| crystal | space group | case | theory | distance from Ir to its nearest atom (in the bulk) [Å] | Löwdin charge of Ir (in the bulk) [e] |
|---|---|---|---|---|---|
| Mo | Im-3m | Ir on Mo's site at the ⟨100⟩ edge dislocation, Burgers vector ⟨100⟩, line along ⟨011⟩, glide plane (011), one defect per 8.9 Å of line | DFT-PBEsol | 2.75 | 0.23 |